Within transition-state theory with Eckart tunneling on ωB97M-V//ωB97X-D3(BJ), the addition reaction OsO$_4$ + HI → OsO$_3$(OH)I in the gas phase (remark: not checked against measurements; may be far slower at low pressure) is found to have a base-10 logarithm of the limiting high-pressure rate constant k$_∞$ in cm³ molecule⁻¹ s⁻¹ at 100 °C of -25.5, a base-10 logarithm of the limiting high-pressure rate constant k$_∞$ in cm³ molecule⁻¹ s⁻¹ at 200 °C of -22.8, a base-10 logarithm of the limiting high-pressure rate constant k$_∞$ in cm³ molecule⁻¹ s⁻¹ at 300 °C of -20.9 and a base-10 logarithm of the limiting high-pressure rate constant k$_∞$ in cm³ molecule⁻¹ s⁻¹ at 400 °C of -19.6.
Within transition-state theory with Eckart tunneling on r²SCAN-D4//ωB97X-D3(BJ), the bimolecular gas-phase abstraction step O + IrH(CO)$_4$ → Ir(CO)$_4$ + OH (remark: not checked against measurements; overstated, as the saddle lies below the reactants; strong spin-orbit coupling is left out) is found to have a base-10 logarithm of the limiting high-pressure rate constant k$_∞$ in cm³ molecule⁻¹ s⁻¹ at 100 °C of -9.5, a base-10 logarithm of the limiting high-pressure rate constant k$_∞$ in cm³ molecule⁻¹ s⁻¹ at 200 °C of -9.8, a base-10 logarithm of the limiting high-pressure rate constant k$_∞$ in cm³ molecule⁻¹ s⁻¹ at 300 °C of -10.0 and a base-10 logarithm of the limiting high-pressure rate constant k$_∞$ in cm³ molecule⁻¹ s⁻¹ at 400 °C of -10.2.
the gas-phase protolysis PtCl2(CO)2 + CH3C(O)OH → Pt(CH3C(O)O)Cl(CO)2 + HCl was studied in transition-state theory with Eckart tunneling on r²SCAN-D4//ωB97X-D3(BJ) (remark: the same calculation in ωB97M-V missed its lab check on rates), where its base-10 logarithm of the limiting high-pressure rate constant k$_∞$ in cm³ molecule⁻¹ s⁻¹ at 100 °C equals -20.0, its base-10 logarithm of the limiting high-pressure rate constant k$_∞$ in cm³ molecule⁻¹ s⁻¹ at 200 °C equals -18.2, its base-10 logarithm of the limiting high-pressure rate constant k$_∞$ in cm³ molecule⁻¹ s⁻¹ at 300 °C equals -17.5 and its base-10 logarithm of the limiting high-pressure rate constant k$_∞$ in cm³ molecule⁻¹ s⁻¹ at 400 °C equals -17.1.
the gas-phase proton-transfer reaction Mo(OH)F$_5$ + H$_2$O → Mo(OH)$_2$F$_4$ + HF was studied in transition-state theory with Eckart tunneling on CCSD(T)//ωB97X-D3(BJ) (remark: the same calculation in ωB97M-V missed its lab check on rates; its basis overbinds saddles with such heavy atoms, so the barrier is probably too low), where its base-10 logarithm of the limiting high-pressure rate constant k$_∞$ in cm³ molecule⁻¹ s⁻¹ at 100 °C equals -21.5, its base-10 logarithm of the limiting high-pressure rate constant k$_∞$ in cm³ molecule⁻¹ s⁻¹ at 200 °C equals -20.0, its base-10 logarithm of the limiting high-pressure rate constant k$_∞$ in cm³ molecule⁻¹ s⁻¹ at 300 °C equals -19.1 and its base-10 logarithm of the limiting high-pressure rate constant k$_∞$ in cm³ molecule⁻¹ s⁻¹ at 400 °C equals -18.4.